rhombohedral Co₄Ga₃Al (R3̄m) was studied in r2SCAN-L, where its density of states N(E) averaged over approximately E_F ± 0.2 eV equals 0.626 states/eV per atom. YAg5 (C2/m) (on the lattice of ScAg5) was studied in r2SCAN+SOC, where its density of states N(E) averaged over approximately E_F ± 0.2 eV equals 0.419 states/eV per atom. hexagonal ScPdGa (P6̄m2) was studied in WC+SOC, where its density of states N(E) averaged over approximately E_F ± 0.2 eV equals 0.592 states/eV per atom and its avg. Fermi velocity v_F equals 4.338 10⁵ m/s. Within PBEsol, tetragonal Zr₃Co₂Cu (P4/mmm) ((001) plane strained biaxially by +0.5%) is found to have a density of states N(E) averaged over approximately E_F ± 0.2 eV of 0.929 states/eV per atom, a ΔE vs. the undeformed cell of 0.194 meV per atom and a mean in-plane stress (negative in compression) of 0.943 GPa. tetragonal UFe₄Si₄ (I4/m) was studied in PBEsol (remark: not the ground state; doubtful), where its density of states N(E) averaged over approximately E_F ± 0.2 eV equals 1.188 states/eV per atom and its highest spin magnetic moment among all atomic sites equals 1.544 μB. orthorhombic Ta₃ZnN (Cmcm) (external pressure of 6 GPa) was studied in LDA, where its density of states N(E) averaged over approximately E_F ± 0.2 eV equals 0.383 states/eV per atom. trigonal PbLa₂Se₃ (P3̄m1) was studied in SCAN, where its density of states N(E) averaged over approximately E_F ± 0.2 eV equals 0.429 states/eV per atom. monoclinic Pt₂AgAuGa₄ (Pm) (+2% equibiaxial strain in (010), other strain components zero) was studied in HSE06, where its density of states N(E) averaged over approximately E_F ± 0.2 eV equals 0.218 states/eV per atom and its mean in-plane stress (negative in compression) equals 4.757 GPa. hexagonal LaAgPb (P6₃mc) was studied in LDA, where its density of states N(E) averaged over approximately E_F ± 0.2 eV equals 0.206 states/eV per atom. 2Ha-TaSe₂ ([11̄00] axis strained uniaxially by -1.2%) was studied in rVV10, where its density of states N(E) averaged over approximately E_F ± 0.2 eV equals 0.859 states/eV per atom, its ΔE vs. the undeformed cell equals 1.275 meV per atom and its longitudinal stress in uniaxial tension (+) or compression (−) equals -1.512 GPa. Within PBEsol, LaNi (Cmcm) is found to have a density of states N(E) averaged over approximately E_F ± 0.2 eV of 0.832 states/eV per atom and an avg. Fermi velocity v_F of 3.978 10⁵ m/s. Ba2MnSeO6 (P4/mmm) was studied in BEEF-vdW (remark: not the ground state), where its density of states N(E) averaged over approximately E_F ± 0.2 eV equals 0.111 states/eV per atom, its spin polarization around the Fermi energy equals 45.71 % and its highest spin magnetic moment among all atomic sites equals 3.035 μB. Within AM05, cubic PuNi₃ (Pm3̄m) (remark: doubtful) is found to have a density of states N(E) averaged over approximately E_F ± 0.2 eV of 2.943 states/eV per atom, a spin polarization around the Fermi energy of 96.81 % and a highest spin magnetic moment among all atomic sites of 4.416 μB. Within vdW-DF3-opt1, Br (I4/mmm) is found to have a density of states N(E) averaged over approximately E_F ± 0.2 eV of 0.424 states/eV per atom and an avg. Fermi velocity v_F of 12.87 10⁵ m/s. Within HSE06, cubic CrMn₂Pd (Fm3̄m) (remark: doubtful) is found to have a density of states N(E) averaged over approximately E_F ± 0.2 eV of 0.395 states/eV per atom, a spin polarization around the Fermi energy of -8.96 % and a highest spin magnetic moment among all atomic sites of 4.123 μB. Within PBEsol, Ti2PtPdGa2 (P-6m2) is found to have a density of states N(E) averaged over approximately E_F ± 0.2 eV of 0.623 states/eV per atom. trigonal BaIrRhO₆ (P312) (external pressure of 8 GPa) was studied in PBEsol (remark: doubtful: the average over energy may be far from the value at the Fermi level itself, and can even change the other way), where its density of states N(E) averaged over approximately E_F ± 0.2 eV equals 0.600 states/eV per atom. tetragonal TaMo₂B₂ (P4/mbm) ((001) plane strained biaxially by +0.8%) was studied in r2SCAN, where its density of states N(E) averaged over approximately E_F ± 0.2 eV equals 0.471 states/eV per atom, its ΔE vs. the undeformed cell equals 2.950 meV per atom and its mean in-plane stress (negative in compression) equals 4.864 GPa. Within r2SCAN-L, tetragonal Ti₅W₄Ir (P4/mmm) is found to have a density of states N(E) averaged over approximately E_F ± 0.2 eV of 1.275 states/eV per atom. monoclinic Cu₂InGa₄ (C2/m) (+3% equibiaxial strain in (100), other strain components zero) was studied in r2SCAN, where its density of states N(E) averaged over approximately E_F ± 0.2 eV equals 0.331 states/eV per atom and its mean in-plane stress (negative in compression) equals 4.132 GPa. Within optB86b-vdW, tetragonal Ti₅In₄Ga (P4/mmm) ([110] axis strained uniaxially by +3%) is found to have a density of states N(E) averaged over approximately E_F ± 0.2 eV of 0.858 states/eV per atom. Within WC, orthorhombic Mn₃HgS₄ (Pmm2) (remark: not the ground state) is found to have a density of states N(E) averaged over approximately E_F ± 0.2 eV of 0.086 states/eV per atom, a spin polarization around the Fermi energy of -35.38 % and a highest spin magnetic moment among all atomic sites of 4.260 μB. rhombohedral Ti₂CoRuSi₂ (R3m) was studied in PBEsol, where its density of states N(E) averaged over approximately E_F ± 0.2 eV equals 0.705 states/eV per atom. Within WC, orthorhombic Sn₂Te₂Se (Cmc2₁) is found to have a density of states N(E) averaged over approximately E_F ± 0.2 eV of 0.524 states/eV per atom.